GGA-PBE predicts that a two-dimensional structure of GeBi$_2$Te$_4$ (-1.6% in-plane uniaxial strain perpendicular to the shortest lattice vector) has a mean distance to the nearest neighbour of 3.032 Å, a height between the outermost atoms of 11.12 Å, a shortest distance from Ge to its first shell of neighbours of 3.005 Å, a longest distance from Ge to its first shell of neighbours of 3.019 Å and a transverse strain in the plane of 0.378 %.
PBE+D3(BJ) predicts that TaWS$_2$Se$_2$ [P3m1] (under biaxial strain of -2.4% in the (0001) plane) has a density of states within about 0.2 eV of the Fermi level of 0.442 states/eV per atom, an energy relative to the unstrained cell of 18.57 meV/atom and a mean in-plane stress, positive in tension of -6.506 GPa.